According to PET-OMat-S (machine-learned potential), cubic ordered Na$_2$Se$_{0.75}$S$_{0.25}$ (space group Pm$\bar{3}$m) has a bulk modulus of 22 GPa.